Nb6WCN6 in P3m1, Ta substituting for Nb (site 2 of 6), 16.7% Ta by PBEsol+DMFT => largest lasting moment of a d shell in the paramagnet 0.055 μB, largest instantaneous moment of a d shell 1.618 μB
L21 GaMnCo₂, aluminum substitutional on gallium, 1 in 8 by PBEsol+DMFT => largest lasting moment of a d shell in the paramagnet 3.274 μB, largest instantaneous moment of a d shell 3.488 μB
rhombohedral CoFe₃Cr₄Mn₃Si₅ in R3m by PBEsol+DMFT => largest lasting moment of a d shell in the paramagnet 2.509 μB, largest instantaneous moment of a d shell 2.920 μB
Ti3Pd4In2 in P-3m1 by PBEsol+DMFT => largest lasting moment of a d shell in the paramagnet 0.378 μB, largest instantaneous moment of a d shell 1.694 μB, mass enhancement of the quasiparticles 1.288
orthorhombic MnMg₂CaSe₄ in Fmmm by PBEsol+DMFT => largest lasting moment of a d shell in the paramagnet 4.808 μB, largest instantaneous moment of a d shell 4.827 μB
Zn₄Cr, (110) surface slab, about 13 Å thick ({210} on the underlying cubic axes), with Ag for the outermost Zn by PBEsol+DMFT => largest lasting moment of a d shell in the paramagnet 3.872 μB, largest instantaneous moment of a d shell 4.008 μB
rhombohedral CrV₃Se₈ in R3̄m, phosphorus substitutional on selenium (next to 1 Cr and 2 V), 1 in 16 by PBEsol+DMFT => largest lasting moment of a d shell in the paramagnet 2.665 μB, largest instantaneous moment of a d shell 3.058 μB
InNiSb in F-43m, (110) surface, 8.7 Å film by PBEsol+DMFT => largest lasting moment of a d shell in the paramagnet 0.062 μB, largest instantaneous moment of a d shell 0.952 μB, mass enhancement of the quasiparticles 1.183
monoclinic Nb₂Hf₄C₃N₃ in P2/m, neutral hafnium-on-niobium antisite defect (next to 4 C and 2 N), 24-atom cell by PBEsol+DMFT => largest lasting moment of a d shell in the paramagnet 0.124 μB, largest instantaneous moment of a d shell 1.649 μB
tetragonal NiRb₃O₂ in P4₁2₁2 by PBEsol+DMFT => largest lasting moment of a d shell in the paramagnet 1.038 μB, largest instantaneous moment of a d shell 1.194 μB
monoclinic MnSc₂S₄ in C2/m, gold substitutional on manganese, 1 in 4 by PBEsol+DMFT => largest lasting moment of a d shell in the paramagnet 4.711 μB, largest instantaneous moment of a d shell 4.742 μB
Li2PbF6 in R3, Mn substituting for Li (site 1 of 2), 1 in 8 by PBEsol+DMFT => largest lasting moment of a d shell in the paramagnet 4.807 μB, largest instantaneous moment of a d shell 4.827 μB
hexagonal AlCo₅ in P6̄2m, (101̄0) surface plane, 3.7 Å film by PBEsol+DMFT => largest lasting moment of a d shell in the paramagnet 1.160 μB, largest instantaneous moment of a d shell 1.688 μB, mass enhancement of the quasiparticles 3.079
orthorhombic V₂PbBa₃O₈ in Amm2 by PBEsol+DMFT => largest lasting moment of a d shell in the paramagnet 0.985 μB, largest instantaneous moment of a d shell 1.596 μB
delafossite silver aluminate in R3̄m, chromium substitutional on silver, 14.3% Cr by PBEsol+DMFT => largest lasting moment of a d shell in the paramagnet 4.618 μB, largest instantaneous moment of a d shell 4.661 μB
tetragonal ZnCoHf₄ in P4/mmm by PBEsol+DMFT => largest lasting moment of a d shell in the paramagnet 0.476 μB, largest instantaneous moment of a d shell 1.491 μB, mass enhancement of the quasiparticles 1.418
rhombohedral Cr₂ZrHf₂N₅ in R3̄m, neutral hafnium-on-zirconium antisite defect, 40-atom cell by PBEsol+DMFT => largest lasting moment of a d shell in the paramagnet 2.734 μB, largest instantaneous moment of a d shell 3.007 μB
fcc nickel, substitutional hafnium dopant, 1 in 27 by PBEsol+DMFT => largest lasting moment of a d shell in the paramagnet 0.310 μB, largest instantaneous moment of a d shell 1.042 μB
monoclinic CuCa₂S₃ in C2/m by PBEsol+DMFT => largest lasting moment of a d shell in the paramagnet 0.008 μB, largest instantaneous moment of a d shell 0.388 μB, mass enhancement of the quasiparticles 1.003
tetragonal Hg₂PdZr in P4/mmm by PBEsol+DMFT => largest lasting moment of a d shell in the paramagnet 0.022 μB, largest instantaneous moment of a d shell 0.704 μB, mass enhancement of the quasiparticles 1.006
GaPt₃, (101) surface slab, about 9 Å thick, with Pd for the outermost Pt by PBEsol+DMFT => largest lasting moment of a d shell in the paramagnet 0.039 μB, largest instantaneous moment of a d shell 0.709 μB, mass enhancement of the quasiparticles 1.019
hexagonal CrY₃BeS₇ in P6₃, phosphorus substitutional on sulfur (site 2 of 3), 1 in 14 by PBEsol+DMFT (remark: not the ground state) => largest lasting moment of a d shell in the paramagnet 2.916 μB, largest instantaneous moment of a d shell 3.206 μB
TiAlBr6 in R-3 by PBEsol+DMFT => largest lasting moment of a d shell in the paramagnet 1.009 μB, largest instantaneous moment of a d shell 1.456 μB
orthorhombic MoTiSi in Pnma, (0 0 1) surface plane, 4.0 Å film by PBEsol+DMFT => largest lasting moment of a d shell in the paramagnet 0.143 μB, largest instantaneous moment of a d shell 1.803 μB, mass enhancement of the quasiparticles 1.143
trigonal Al₃RuZr₃Ge₂ in P31m by PBEsol+DMFT => largest lasting moment of a d shell in the paramagnet 0.000 μB, largest instantaneous moment of a d shell 1.424 μB
cubic Ga₂Co₂₁B₆ in Fm3̄m by PBEsol+DMFT => largest lasting moment of a d shell in the paramagnet 0.648 μB, largest instantaneous moment of a d shell 1.617 μB
rhombohedral Fe₃CrTa₂ in R3̄m, neutral chromium vacancy, 24-atom cell by PBEsol+DMFT => largest lasting moment of a d shell in the paramagnet 0.930 μB, largest instantaneous moment of a d shell 2.093 μB
trigonal Au₂V₄CN in P3̄m1 by PBEsol+DMFT => largest lasting moment of a d shell in the paramagnet 0.195 μB, largest instantaneous moment of a d shell 1.853 μB, mass enhancement of the quasiparticles 1.277
Mn3Zn2Ga2 in C2/m by PBEsol+DMFT => largest lasting moment of a d shell in the paramagnet 2.724 μB, largest instantaneous moment of a d shell 3.074 μB
Nb4WMo5 in P4/mmm by PBEsol+DMFT => largest lasting moment of a d shell in the paramagnet 0.060 μB, largest instantaneous moment of a d shell 1.753 μB
tetragonal Al₂GaCr in I4/mmm, titanium substitutional on chromium, 1 in 8 by PBEsol+DMFT => largest lasting moment of a d shell in the paramagnet 1.635 μB, largest instantaneous moment of a d shell 2.469 μB
orthorhombic NiPdTe in Pnma, (0 1 0) surface plane, 3.7 Å film by PBEsol+DMFT => largest lasting moment of a d shell in the paramagnet 0.488 μB, largest instantaneous moment of a d shell 1.030 μB